When Al4GeO8 (C2/m, monoclinic) is calculated with DFT-HSE06, the theoretical Eg^dir is 6.01 eV and the theoretical band gap with SOC is 5.95 eV.
We ran DFT-r2SCAN on Ag4AlCaZn2 (R-3m, rhombohedral) and found that its average QTAIM atomic volume of Ca is 14.3 Å^3, its average QTAIM atomic volume of Ag is 22.7 Å^3, its average QTAIM atomic volume of Zn is 16.8 Å^3 and its average QTAIM atomic volume of Al is 10.0 Å^3.